Calculated properties

silicon, defect pair of a substitutional B dopant and a substitutional Pt dopant, charge 0, spin 1/2, about C3v symmetry, nucleus: Si with 4 Si at 2.35 to 2.40 Å, 3.64 Å from the atom with the most spin, mean of 3 alike | PBEsol on HSE06 geometries (remark: the isotropic part lacks core polarization) | ²⁹Si isotropic hf coupling (A_xx + A_yy + A_zz)/3 -29.0 MHz | anisotropic ²⁹Si hyperfine constant b (A∥ = a + 2b) -4.94 MHz